compound  system  functional  remark  initial-state Zn 1s binding-energy shift (relative to its element's mean in the defect-free film) [eV]  initial-state Zn 1s binding-energy shift (relative to the same atom without the defect) [eV]
amorphous 3:1:1 indium-gallium-zinc oxide  Zn atom (bonded to 4 O; 2.74 Å from the defect) at an O vacancy (charge +2; the missing O was bonded to 1 In and 3 Zn; nearest metals Zn at 2.2 Å, Zn at 2.6 Å, In at 2.7 Å, Zn at 2.7 Å and Zn at 3.3 Å)  r2SCAN  not checked against measurements; a learned potential made the glass; without the cell's charged background, about 0.2 eV higher per unit of positive charge; with the core hole its sign may differ  0.15  0.01
amorphous In-Ga-Zn oxide (In:Ga:Zn = 10:1:1)  Zn atom (bonded to 4 O and 1 H; to 5 O without the defect; 1.87 Å from the defect) at an O vacancy holding one H (charge -1; as H on metal; the missing O was bonded to 3 In and 1 Zn; nearest metals In at 1.7 Å, In at 2.0 Å, In at 2.3 Å, In at 3.5 Å and In at 3.9 Å)  r2SCAN  not checked against measurements; a learned potential made the glass; it may ionize in a larger cell; metals trap two of the electrons, and in HSE06 such forms are almost never as stable as charge +1; without the cell's charged background, about 0.2 eV higher per unit of positive charge; with the core hole its sign may differ  0.48  0.51
amorphous 1:1:4 indium-gallium-zinc oxide  Zn atom (bonded to 4 O; 2.61 Å from the defect) at interstitial H (charge -1; as H on metal; nearest metals Ga at 1.6 Å, Zn at 2.6 Å, Zn at 2.9 Å, Zn at 3.0 Å and Zn at 3.0 Å)  r2SCAN  not checked against measurements; a learned potential made the glass; usually not the lowest form at this charge; without the cell's charged background, about 0.2 eV higher per unit of positive charge; with the core hole its sign may differ  0.01  0.06
amorphous 4:2:3 indium-gallium-zinc oxide  Zn atom (bonded to 4 O; 2.35 Å from the defect) at interstitial H (charge +1; as a hydroxyl; nearest metals Zn at 2.3 Å, Zn at 2.6 Å, Zn at 2.7 Å, In at 2.8 Å and In at 2.8 Å)  r2SCAN  not checked against measurements; a learned potential made the glass; without the cell's charged background, about 0.2 eV higher per unit of positive charge; with the core hole its sign may differ  0.40  0.29
amorphous 2:2:1 indium-gallium-zinc oxide  Zn atom (bonded to 4 O; 2.59 Å from the defect) at interstitial H (charge -1; as a hydroxyl; nearest metals Zn at 2.6 Å, In at 2.7 Å, In at 2.8 Å, In at 3.0 Å and Ga at 3.2 Å)  r2SCAN  not checked against measurements; a learned potential made the glass; metals trap two of the electrons, and in HSE06 such forms are almost never as stable as charge +1; includes a lasting rearrangement of the glass; without the cell's charged background, about 0.2 eV higher per unit of positive charge; with the core hole its sign may differ  -0.28  -0.15
amorphous 1:3:6 indium-gallium-zinc oxide  Zn atom (bonded to 4 O; 2.78 Å from the defect) (the higher in shift of 2 such) at interstitial H (charge +1; as a hydroxyl; nearest metals Zn at 2.5 Å, In at 2.5 Å, Zn at 2.8 Å, In at 2.8 Å and Zn at 2.8 Å)  r2SCAN  not checked against measurements; a learned potential made the glass; without the cell's charged background, about 0.2 eV higher per unit of positive charge; with the core hole its sign may differ  0.63  0.23
InGaZnO$_4$ (amorphous, low density, 5.24 g/cm³)  Zn atom (bonded to 3 O; 3.71 Å from the defect) at an O vacancy (charge +2; the missing O was bonded to 1 In and 2 Ga; nearest metals Ga at 1.9 Å, Ga at 2.2 Å, In at 2.7 Å, Ga at 3.2 Å and Zn at 3.5 Å)  r2SCAN  not checked against measurements; a learned potential made the glass; without the cell's charged background, about 0.2 eV higher per unit of positive charge; with the core hole its sign may differ  0.74  0.08
amorphous 5:1:3 indium-gallium-zinc oxide  Zn atom (bonded to 5 O; 2.62 Å from the defect) at interstitial H (charge -1; as a hydroxyl; nearest metals Zn at 2.3 Å, Zn at 2.6 Å, Zn at 2.6 Å, In at 2.7 Å and Ga at 3.0 Å)  r2SCAN  not checked against measurements; a learned potential made the glass; it may ionize in a larger cell; metals trap two of the electrons, and in HSE06 such forms are almost never as stable as charge +1; without the cell's charged background, about 0.2 eV higher per unit of positive charge; with the core hole its sign may differ  0.01  -0.02
a-GaZnO (Ga:Zn = 1:2)  Zn atom (bonded to 4 O; 3.91 Å from the defect) at an O vacancy (charge +2; the missing O was bonded to 1 Ga and 2 Zn; nearest metals Zn at 2.5 Å, Zn at 2.5 Å, Ga at 2.9 Å, Ga at 3.1 Å and Ga at 3.4 Å)  r2SCAN  not checked against measurements; a learned potential made the glass; includes a lasting rearrangement of the glass; without the cell's charged background, about 0.2 eV higher per unit of positive charge; with the core hole its sign may differ  0.07  0.24
a-InZnO (In:Zn = 2:1)  Zn atom (bonded to 4 O; 2.68 Å from the defect) at interstitial H (charge +1; as a hydroxyl; nearest metals Zn at 2.7 Å, In at 2.7 Å, In at 2.9 Å, Zn at 3.0 Å and In at 3.2 Å)  r2SCAN  not checked against measurements; a learned potential made the glass; without the cell's charged background, about 0.2 eV higher per unit of positive charge; with the core hole its sign may differ  0.22  0.05
a-InZnO (In:Zn = 1:3)  Zn atom (bonded to 4 O; 3.49 Å from the defect) at interstitial H (charge -1; as a hydroxyl; nearest metals In at 2.4 Å, Zn at 2.5 Å, Zn at 2.6 Å, Zn at 2.8 Å and Zn at 2.9 Å)  r2SCAN  not checked against measurements; a learned potential made the glass; it may ionize in a larger cell; metals trap two of the electrons, and in HSE06 such forms are almost never as stable as charge +1; includes a lasting rearrangement of the glass; without the cell's charged background, about 0.2 eV higher per unit of positive charge; with the core hole its sign may differ  -0.40  -0.16
a-InZnO (In:Zn = 1:2)  Zn atom (bonded to 4 O; 2.45 Å from the defect) at interstitial H (charge +1; as a hydroxyl; nearest metals Zn at 2.4 Å, Zn at 2.6 Å, Zn at 2.6 Å, In at 2.7 Å and Zn at 2.8 Å)  r2SCAN  not checked against measurements; a learned potential made the glass; without the cell's charged background, about 0.2 eV higher per unit of positive charge; with the core hole its sign may differ  0.43  0.23
amorphous In-Ga-Zn oxide (In:Ga:Zn = 5:1:6)  Zn atom (bonded to 4 O; 3.87 Å from the defect) at an O vacancy (charge 0; the missing O was bonded to 3 In and 1 Zn; nearest metals In at 1.5 Å, Zn at 1.8 Å, In at 2.3 Å, In at 2.9 Å and Zn at 3.3 Å)  r2SCAN  not checked against measurements; a learned potential made the glass; with the core hole its sign may differ  0.11  0.07
amorphous 1:1:2 indium-gallium-zinc oxide  Zn atom (neighbours O at 1.91, 1.92 and 2.00 Å; H at 1.69 Å; nearest metal In at 3.02 Å; 1.69 Å from the defect) at an O vacancy holding two H (charge 0; as two H on metals; the missing O was bonded to 3 In and 1 Zn; nearest metals In at 2.1 Å, Zn at 2.3 Å, In at 2.5 Å, In at 2.6 Å and Zn at 3.4 Å)  r2SCAN  not checked against measurements; a learned potential made the glass; includes a lasting rearrangement of the glass; with the core hole its sign may differ  0.81  0.74
a-GaZnO (Ga:Zn = 1:5)  Zn atom (bonded to 4 O; 2.42 Å from the defect) at interstitial H (charge +1; as a hydroxyl; nearest metals Zn at 2.3 Å, Zn at 2.4 Å, Zn at 2.5 Å, Zn at 2.7 Å and Zn at 2.7 Å)  r2SCAN  not checked against measurements; a learned potential made the glass; includes a lasting rearrangement of the glass; without the cell's charged background, about 0.2 eV higher per unit of positive charge; with the core hole its sign may differ  0.04  0.03
a-GaZnO (Ga:Zn = 1:1)  Zn atom (bonded to 5 O; 3.78 Å from the defect) at interstitial H (charge -1; as H on metal; nearest metals Zn at 1.7 Å, Zn at 1.9 Å, Ga at 2.4 Å, Ga at 3.2 Å and Zn at 3.3 Å)  r2SCAN  not checked against measurements; a learned potential made the glass; usually not the lowest form at this charge; without the cell's charged background, about 0.2 eV higher per unit of positive charge; with the core hole its sign may differ  -0.07  -0.02
amorphous In-Ga-Zn oxide (In:Ga:Zn = 2:1:1)  Zn atom (bonded to 4 O; 3.52 Å from the defect) at an O vacancy (charge 0; the missing O was bonded to 1 In, 1 Ga and 1 Zn; nearest metals Ga at 1.5 Å, In at 1.9 Å, Zn at 2.5 Å, Ga at 3.4 Å and Zn at 3.5 Å)  r2SCAN  not checked against measurements; a learned potential made the glass; with the core hole its sign may differ  -0.07  0.04
amorphous 2:3:1 indium-gallium-zinc oxide  Zn atom (bonded to 4 O; 3.68 Å from the defect) at an O vacancy (charge +2; the missing O was bonded to 1 In and 2 Ga; nearest metals Ga at 2.2 Å, In at 2.3 Å, Ga at 2.4 Å, Ga at 3.4 Å and Zn at 3.5 Å)  r2SCAN  not checked against measurements; a learned potential made the glass; without the cell's charged background, about 0.2 eV higher per unit of positive charge; with the core hole its sign may differ  -0.03  0.05
amorphous 2:1:2 indium-gallium-zinc oxide  Zn atom (bonded to 4 O; 3.42 Å from the defect) at an O vacancy (charge +2; the missing O was bonded to 3 In; nearest metals In at 2.5 Å, In at 2.5 Å, In at 2.5 Å, In at 3.3 Å and Zn at 3.4 Å)  r2SCAN  not checked against measurements; a learned potential made the glass; includes a lasting rearrangement of the glass; without the cell's charged background, about 0.2 eV higher per unit of positive charge; with the core hole its sign may differ  -0.07  -0.16
amorphous 2:1:3 indium-gallium-zinc oxide  Zn atom (bonded to 3 O; 3.24 Å from the defect) at interstitial H (charge +1; as a hydroxyl; nearest metals Ga at 2.4 Å, In at 2.6 Å, In at 2.7 Å, In at 2.8 Å and In at 3.1 Å)  r2SCAN  not checked against measurements; a learned potential made the glass; without the cell's charged background, about 0.2 eV higher per unit of positive charge; with the core hole its sign may differ  1.03  0.10
amorphous 1:3:2 indium-gallium-zinc oxide  Zn atom (bonded to 4 O; 3.51 Å from the defect) at interstitial H (charge +1; as a hydroxyl; nearest metals Ga at 2.5 Å, Ga at 2.6 Å, In at 2.9 Å, In at 3.3 Å and Zn at 3.5 Å)  r2SCAN  not checked against measurements; a learned potential made the glass; without the cell's charged background, about 0.2 eV higher per unit of positive charge; with the core hole its sign may differ  0.11  0.08